First-principles data

## gas-phase formation of SiI(CH3)3 and HCl from SiCl(CH3)3 and HI by protonolysis
ωB97M-V//ωB97X-D3(BJ) results
remark: this method missed its lab check on activation energies
activation enthalpy ΔH‡ at 298 K for the singlet pathway from isolated reactants: 154.2 kJ mol⁻¹

## gas-phase reaction InCl2(NEtMe) → InCl2(NHMe) + C2H4
ωB97M(2)//ωB97M-V results
remark: not checked against measurements
H_TS − H_reactants at 298 K, single step: 276.9 kJ mol⁻¹

## the gas-phase reaction CH3CH2SH + SiH(OSiH3)3 → H2 + Si(OSiH3)3(SCH2CH3), second reactant: a molecular model of a hydride; surface modeled: silica
PBE0-D3(BJ)//ωB97X-D3(BJ) results
remark: not checked against measurements
activation enthalpy ΔH‡ at 298 K for the singlet pathway from isolated reactants: 163.2 kJ mol⁻¹

## gas-phase reaction Bi(OtBu)3 → Bi(OH)(OtBu)2 + Me2C=CH2
PBE0-D3(BJ) results
remark: not checked against measurements
H_TS − H_reactants at 298 K, single step: 223.1 kJ mol⁻¹
single-step entropy of the transition state relative to the reactants at 298 K and 1 bar: 11 J/(mol K)

## gas-phase reaction Pt(Me-amd)2 + H2O → Pt(OH)(Me-amd) + HMe-amd, Me-amd: N,N'-dimethylacetamidinato
r2SCAN-D4//PBE0-D3(BJ) results
remark: not checked against measurements; the saddle lies below the separated products; the barrier from the reactants' complex may be much higher
enthalpy of activation at 298 K (one step, relative to separated reactants): 60.2 kJ mol⁻¹

## gas-phase reaction Al(C2H5)2I → AlH(C2H5)I + C2H4
CCSD(T)//PBE0-D3(BJ) results
remark: the same calculation in ωB97M-V missed its lab check on main-group barriers
transition-state enthalpy relative to reactants at 298 K, one step: 140.4 kJ mol⁻¹

## gas-phase reaction Hf(NEtMe)4 → HfH(NEtMe)3 + MeN=CHMe
ωB97M(2)//PBE0-D3(BJ) results
remark: not checked against measurements; the saddle lies below the separated products
H_TS − H_reactants at 298 K, single step: 163.0 kJ mol⁻¹

## gas-phase reaction Zr(MeCp)(NMe2)3 → Zr(MeCp)H(NMe2)2 + MeN=CH2
ωB97M(2)//PBE0-D3(BJ) results
remark: not checked against measurements; the saddle lies below the separated products
H_TS − H_reactants at 298 K, single step: 177.1 kJ mol⁻¹

## gas-phase reaction AsH2(iBu) → AsH + isobutane
PBE0-D3(BJ) results
remark: not checked against measurements; the products need a change of spin
H_TS − H_reactants at 298 K, single step: 194.8 kJ mol⁻¹
single-step entropy of the transition state relative to the reactants at 298 K and 1 bar: -1 J/(mol K)

## gas-phase reaction Se(OEt)2 + H2O → Se(OH)(OEt) + EtOH
ωB97M-V//PBE0-D3(BJ) results
remark: not checked against measurements; the barrier from the reactants' complex may be much higher
enthalpy of activation at 298 K (one step, relative to separated reactants): 119.3 kJ mol⁻¹
one-step free-energy barrier at T = 298 K and p = 1 bar, measured from the isolated reactants: 166 kJ mol⁻¹
one-step free-energy barrier at T = 500 K and p = 1 bar, measured from the isolated reactants: 198 kJ mol⁻¹
one-step free-energy barrier at T = 700 K and p = 1 bar, measured from the isolated reactants: 229 kJ mol⁻¹

## the gas-phase abstraction SnCl4 + SiH3 → SnCl3 + SiH3Cl
CCSD(T)//ωB97X-D3(BJ) results
remark: the same calculation in ωB97M-V missed its lab check on activation energies; its basis overbinds saddles with such heavy atoms, so the barrier is probably too low
enthalpy of the doublet transition state relative to the separated reactants at 298 K: 16.0 kJ mol⁻¹

## gas-phase reaction Si3H8 + NH3 → SiH(SiH3)2(NH2) + H2
CCSD(T)//PBE0-D3(BJ) results
remark: not checked against measurements; the barrier from the reactants' complex may be much higher
enthalpy of activation at 298 K (one step, relative to separated reactants): 162.5 kJ mol⁻¹